Calculated properties

According to HSE06 ΔSCF on r²SCAN+rVV10 geometries, a Br atom (bonded to Ga; accepting an H bond from O; one of 3 alike) of intact adsorbed GaBr3 on α-cristobalite SiO2(101) with 4.9 single silanols per nm² (coverage 0.61 per nm²) (remark: its lab check passed, but had no case like this) has a Br 3d5/2 binding energy (referenced to the vacuum level of the adsorbate-free surface, calibrated to one measured line) of 75.20 eV.